scandium–palladium neutral-atom pair in isolation, lowest-lying state found, measured from the free-atom dissociation limit
functional: scalar-relativistic MP2
remark: not checked against measurements; far from CCSD(T), as second order isn't enough
two-body interaction energy at 1.4 Å separation: 12.94 eV